Within MACE-MPA-0+D3(BJ) (machine-learned potential), K2PdSSe [Cm, no. 8] is found to have a K0 of 33 GPa.